DFT results

Y(CN₂)F in No. 63, at 300 kelvin by r²SCAN => cubic forces at classical thermal displacements percent of harmonic 15, four phonon percent of heat carrying phonons scattering 7, tunnelling percent of conductivity 5